Computed values

Q: What does r2SCAN give for the (110) surface plane of tetragonal ErRhP (I41md)?
A: The workfunction is 3.94 eV.

Task: estimate the r2SCAN result for Pt4Cu5 (I4/mmm).
Answer: ρ 15.32 g/cm3, ΔE vs. competing phases 40 meV/atom, cohesive energy (E_coh) 4.82 eV atom⁻¹ and N(EF) 0.66 per eV per atom

Q: What does r2SCAN give for tetragonal CaSn4Te5 (I4/m)?
A: The ρ is 5.86 g/cm3 and the cohesive energy (E_coh) is 3.21 eV atom⁻¹.

Task: estimate the a learned potential, on slabs that it relaxed and DFT didn't result for triclinic BiMnVO5 (P-1).
Answer: area-weighted surface energy of the Wulff shape (MLIP-relaxed slabs, no DFT relaxation) 0.67 J m-2, area fraction of the dominant facet family in the Wulff shape (MLIP-relaxed slabs, no DFT relaxation) 20 %, Wulff shape flatness (MLIP-relaxed slabs, no DFT relaxation) 1.15, equilibrium crystal shape (ECS) elongation from MLFF-relaxed slabs without DFT relaxation 1.07 and Wulff particle sphericity Ψ (surface slabs relaxed by a machine-learning force field, not DFT) 0.91

Task: estimate the r2SCAN result for orthorhombic Ce3Zn4Si4 (Immm).
Answer: mean atomic volume 19.8 Å³/atom

Q: What does PBEsol give for a dilute Mn solute in RuN2 (Pnnm)?
A: The solution energy of Mn referenced to its chemical potential at saturation is 0.06 eV.

Task: estimate the r²SCAN+rVV10 result for a neutral Pb vacancy in rock salt PbSe.
Answer: net magnetic moment of the vacancy supercell relative to the pristine supercell 0.00 μ_B

Q: What does r2SCAN give for orthorhombic Mg2Pt2Ga (Immm)?
A: The modulus of elasticity in shear is 49 GPa and the elastic modulus (E) is 130 GPa.

Q: What does r2SCAN give for a neutral vanadium vacancy in scheelite ErVO4 (remark: 4f moments left out)?
A: The net magnetic moment of the vacancy supercell relative to the pristine supercell is 1 μ_B.

Task: estimate the r2SCAN result for CuAu-ordered GaAs0.5P0.5.
Answer: net magnetization 0.00 μ_B/atom

Task: estimate the HSE06 result for a neutral Se vacancy in rhombohedral ZnInAsSe (R3m).
Answer: net magnetic moment of the vacancy supercell relative to the pristine supercell 0.00 μ_B

Q: What does r2SCAN give for monoclinic Mg17HgAl11 (Cm)?
A: The K0 is 54 GPa.